compound	symmetry	method	density [g/cm³]	energy above competing phases [meV/atom]	cohesive energy [eV/atom]	states at Fermi level [per eV per atom]
PdOsSbTe3	P2_1, no. 4	r2SCAN	9.15	49	3.81	0.31